Computed values

[r2SCAN meta-GGA] HfTaN2 [Pbcm]: magnitude of the Ta quadrupole coupling constant = 370 MHz, highest pure quadrupole resonance frequency of tantalum = 77.7 MHz
[r2SCAN+U+rVV10] VScCl6 [C2/c]: EFG Vzz (Sc) = 0.44 ×10²¹ V/m², EFG asymmetry parameter η at the Sc site = 0.44, magnitude of the Sc quadrupole coupling constant = 2.36 MHz, highest pure quadrupole resonance frequency of scandium = 0.496 MHz, EFG Vzz (V) = 7.57 ×10²¹ V/m², EFG asymmetry parameter η at the V site = 0.09
[HSE06 hybrid DFT] Co3In2O8 [C2/m]: computed Eg = 0.68 eV
[r2SCAN meta-GGA] Cu15Rh2Y2 [R-3m]: density of states at the Fermi level = 0.42 per eV per atom